| formula | space group | method | remark | result |
|---|---|---|---|---|
| ScIn₃O₆ | Pmn2₁, no. 31 | vdW-DF2 | doubtful | hole mass (harmonic mean over directions) 2.706 m_e |
| Ag₂In₂SeS₃ | C2, no. 5 | HSE06 | - | volume 25.6 Å³/atom |